## shorted FeCAP made of (001)-oriented Pca21 ZrO$_{2}$ and (0001)-oriented, tungsten-terminated WN electrodes, 8 cation planes thick, NiAs-type WN strained to fit the film, abrupt single-domain model, polarization counted from cubic fluorite
LDA on r²SCAN+rVV10 geometries results
remark: not checked against measurements; the electrode is strained by up to 6.8%
out-of-plane electric field in the film (negative when opposite to the polarization): -0.2 MV/cm

## shorted FeCAP made of (001)-oriented Pca21 Hf$_{0.5}$Zr$_{0.5}$O$_{2}$ and (111)-oriented, titanium-terminated TiN electrodes, 8 cation planes thick, ordered alloy, rock-salt TiN strained to fit the film, abrupt single-domain model, polarization counted from cubic fluorite, with 1/2 O removed for each outermost cation at its top interface, polarized toward the top interface
LDA on r²SCAN+rVV10 geometries results
remark: not checked against measurements; the film became distorted at an interface
out-of-plane electric field in the film (negative when opposite to the polarization): -1.0 MV/cm

## shorted thin-film capacitor of wurtzite-structured AlN(0001) with N-terminated NbN(111) as top and bottom electrodes, 8 cation planes thick, rock-salt NbN strained to fit the film, abrupt single-domain model
r²SCAN+rVV10 results
remark: not checked against measurements; an electrode reconstructed
out-of-plane electric field in the film (negative when opposite to the polarization): -5.8 MV/cm

## tetragonal P4mm PbTiO$_{3}$(001) ferroelectric capacitor with Ag(001) electrodes under short-circuit boundary conditions, 17 cation planes thick, ending in PbO, fcc Ag strained to fit the film, abrupt single-domain model
PBEsol on r²SCAN+rVV10 geometries results
remark: not checked against measurements; the electrode is strained by up to 5.0%; sensitive to the k-mesh; a band edge is near the Fermi level in r2SCAN+rVV10, so carriers may spill into the film
out-of-plane electric field in the film (negative when opposite to the polarization): -4.1 MV/cm

## CoSi$_{2}$(001)/Pca2_1-Hf$_{0.5}$Zr$_{0.5}$O$_{2}$(001)/CoSi$_{2}$(001) junction in short circuit with Si termination of both electrodes, 6 cation planes thick, ordered alloy, fluorite-type CoSi2 strained to fit the film, abrupt single-domain model, polarization counted from cubic fluorite
LDA on r²SCAN+rVV10 geometries results
remark: not checked against measurements; the electrode is strained by up to 5.1%; the film is so thin that its interfaces distort its middle
out-of-plane electric field in the film (negative when opposite to the polarization): -0.4 MV/cm

## MFM capacitor at V = 0 (film: Pca21 Hf$_{0.5}$Zr$_{0.5}$O$_{2}$ (001), both electrodes: W (110)), 8 cation planes thick, ordered alloy, bcc W strained to fit the film, abrupt single-domain model, polarization counted from cubic fluorite, with W in place of all the outermost cations and 1 O added for each outermost cation at its top interface, polarized toward the top interface
PBEsol on r²SCAN+rVV10 geometries results
remark: not checked against measurements
out-of-plane electric field in the film (negative when opposite to the polarization): -1.0 MV/cm

## a shorted capacitor of wurtzite ZnO (0001) between Nb-ended NbN(111) electrodes, 8 cation planes thick, rock-salt NbN strained to fit the film, single domain
PBEsol on r²SCAN+rVV10 geometries results
remark: not checked against measurements; an interface reacted; carriers spilled into the film in r2SCAN+rVV10, so barriers and fields reflect a pinned band edge, not the interface
out-of-plane electric field in the film (negative when opposite to the polarization): 4.0 MV/cm

## a shorted capacitor of wurtzite ZnO (0001) between Ru(0001) electrodes, 8 cation planes thick, hcp Ru strained to fit the film, abrupt single-domain model
PBEsol on r²SCAN+rVV10 geometries results
remark: not checked against measurements; carriers spilled into the film in r2SCAN+rVV10, so barriers and fields reflect a pinned band edge, not the interface
out-of-plane electric field in the film (negative when opposite to the polarization): 4.9 MV/cm

## shorted MIM capacitor with a wurtzite Al$_{0.67}$Sc$_{0.33}$N(0001) dielectric and Al(111) electrodes, 8 cation planes thick, ordered alloy with zigzag chains of the rarer cation, fcc Al strained to fit the film, abrupt single-domain model, with 1/3 H added for each outermost cation at its top interface, polarized toward the top interface
PBEsol on r²SCAN+rVV10 geometries results
remark: not checked against measurements; an electrode reconstructed
out-of-plane electric field in the film (negative when opposite to the polarization): 0.2 MV/cm

## shorted FeCAP made of (001)-oriented Pca21 ZrO$_{2}$ and (111)-oriented, hafnium-terminated HfN electrodes, 8 cation planes thick, rock-salt HfN strained to fit the film, abrupt single-domain model, polarization counted from cubic fluorite
PBEsol on r²SCAN+rVV10 geometries results
remark: not checked against measurements; a band edge is near the Fermi level in r2SCAN+rVV10, so carriers may spill into the film
out-of-plane electric field in the film (negative when opposite to the polarization): -3.3 MV/cm

## capacitor stack at 0 V (film: wurtzite AlN (0001), both electrodes: Zr-terminated ZrB$_{2}$ (0001)), 8 cation planes thick, AlB2-type ZrB2 strained to fit the film, abrupt single-domain model
LDA on r²SCAN+rVV10 geometries results
remark: not checked against measurements
out-of-plane electric field in the film (negative when opposite to the polarization): 11.7 MV/cm

## a shorted capacitor of tetragonal (P4mm) PbZr0.5Ti0.5O3 (001) between O-ended RuO2(101) electrodes, 11 cation planes thick, ending in PbO, ordered alloy, rutile RuO2 strained to fit the film, single domain
r²SCAN+rVV10 results
remark: not checked against measurements; the electrode is strained by up to 5.5%; an interface reacted
out-of-plane electric field in the film (negative when opposite to the polarization): -4.0 MV/cm

## MFM capacitor at V = 0 (film: Pca21 ZrO$_{2}$ (001), both electrodes: W (110)), 8 cation planes thick, bcc W strained to fit the film, abrupt single-domain model, polarization counted from cubic fluorite
LDA on r²SCAN+rVV10 geometries results
remark: not checked against measurements
out-of-plane electric field in the film (negative when opposite to the polarization): 0.6 MV/cm

## a shorted capacitor of tetragonal (P4mm) PbTiO3 (001) between Pt(001) electrodes, 21 cation planes thick, ending in TiO2, fcc Pt strained to fit the film, abrupt single-domain model
r²SCAN+rVV10 results
remark: not checked against measurements
out-of-plane electric field in the film (negative when opposite to the polarization): -1.1 MV/cm

## a shorted capacitor of wurtzite Al0.67Sc0.33N (0001) between Pt(111) electrodes, 8 cation planes thick, ordered alloy with zigzag chains of the rarer cation, fcc Pt strained to fit the film, single domain, with 1 N added for each outermost cation at its top interface, polarized away from the top interface
LDA on r²SCAN+rVV10 geometries results
remark: not checked against measurements; an interface reacted
out-of-plane electric field in the film (negative when opposite to the polarization): -0.7 MV/cm

## shorted thin-film capacitor of wurtzite-structured Al$_{0.67}$Sc$_{0.33}$N(0001) with N-terminated ZrN(111) as top and bottom electrodes, 8 cation planes thick, ordered alloy with zigzag chains of the rarer cation, rock-salt ZrN strained to fit the film, abrupt single-domain model
PBEsol on r²SCAN+rVV10 geometries results
remark: not checked against measurements; an electrode reconstructed
out-of-plane electric field in the film (negative when opposite to the polarization): -4.1 MV/cm

## shorted MIM capacitor with a wurtzite Al$_{0.67}$Sc$_{0.33}$N(0001) dielectric and Mo(110) electrodes, 8 cation planes thick, ordered alloy with zigzag chains of the rarer cation, bcc Mo strained to fit the film, abrupt single-domain model, with 1 N added for each outermost cation at its top interface, polarized toward the top interface
RPBE on r²SCAN+rVV10 geometries results
remark: not checked against measurements
out-of-plane electric field in the film (negative when opposite to the polarization): 5.0 MV/cm

## MFM capacitor at V = 0 (film: Pca21 Hf$_{0.5}$Zr$_{0.5}$O$_{2}$ (001), both electrodes: Mo (110)), 10 cation planes thick, ordered alloy, bcc Mo strained to fit the film, abrupt single-domain model, polarization counted from cubic fluorite
LDA on r²SCAN+rVV10 geometries results
remark: not checked against measurements
out-of-plane electric field in the film (negative when opposite to the polarization): -0.8 MV/cm

## t-phase (P42/nmc) HfO$_{2}$(100) capacitor with shorted top and bottom Mo(110) electrodes, 8 cation planes thick, clamped to the polar phase's lattice, pseudocubic indices, fourfold axis in the plane along the polar phase's long axis, bcc Mo strained to fit the film, abrupt single-domain model
LDA on r²SCAN+rVV10 geometries results
remark: not checked against measurements
magnitude of E$_{⊥}$ in the film: 0.1 MV/cm

## a shorted capacitor of wurtzite Al0.67Sc0.33N (0001) between Ti-ended TiN(111) electrodes, 8 cation planes thick, ordered alloy with zigzag chains of the rarer cation, at -1% biaxial strain, rock-salt TiN strained to fit the film, abrupt single-domain model
LDA on r²SCAN+rVV10 geometries results
remark: not checked against measurements; the electrode is strained by up to 6.5%
out-of-plane electric field in the film (negative when opposite to the polarization): 5.6 MV/cm

## capacitor stack at 0 V (film: wurtzite AlN (0001), both electrodes: N-terminated WN (0001)), 8 cation planes thick, NiAs-type WN strained to fit the film, abrupt single-domain model
PBEsol on r²SCAN+rVV10 geometries results
remark: not checked against measurements; an electrode reconstructed; sensitive to spin
out-of-plane electric field in the film (negative when opposite to the polarization): 0.5 MV/cm

## a shorted capacitor of wurtzite AlN (0001) between Ni(111) electrodes, 8 cation planes thick, fcc Ni strained to fit the film, abrupt single-domain model
PBEsol on r²SCAN+rVV10 geometries results
remark: not checked against measurements
out-of-plane electric field in the film (negative when opposite to the polarization): 1.3 MV/cm

## a shorted capacitor of wurtzite Ga0.67Sc0.33N (0001) between N-ended TiN(111) electrodes, 8 cation planes thick, ordered alloy with zigzag chains of the rarer cation, rock-salt TiN strained to fit the film, abrupt single-domain model
PBEsol on r²SCAN+rVV10 geometries results
remark: not checked against measurements
out-of-plane electric field in the film (negative when opposite to the polarization): -3.0 MV/cm

## NiSi$_{2}$(001)/Pca2_1-ZrO$_{2}$(001)/NiSi$_{2}$(001) junction in short circuit with Si termination of both electrodes, 8 cation planes thick, fluorite-type NiSi2 strained to fit the film, abrupt single-domain model, polarization counted from cubic fluorite
self-consistent HSE06 on r²SCAN+rVV10 geometries results
remark: not checked against measurements; the electrode is strained by up to 5.8%; an electrode reconstructed; a hybrid is unreliable in the metal
out-of-plane electric field in the film (negative when opposite to the polarization): -1.6 MV/cm